DFT results

RhAuCu₂ [P4/mmm, No. 123], (110)-oriented surface, 5.8 Å slab
functional: LDA
remark: doubtful: it includes the strain energy of another functional's geometry
surface energy: 2.07 J/m2

BaAgI₃ [C2/m, No. 12], (001)-oriented surface, 10.2 Å slab
functional: r²SCAN
electron affinity: 2.46 eV

CaZn₂AlSi [I-4m2, No. 119], (100)-oriented surface, 6.0 Å slab
functional: HSE
work function: 3.98 eV

ordered Sn₀.₅Si₀.₅ [P2₁, No. 4]
functional: MACE-MPA-0 (machine-learned potential)
formation energy: 0.29 eV/atom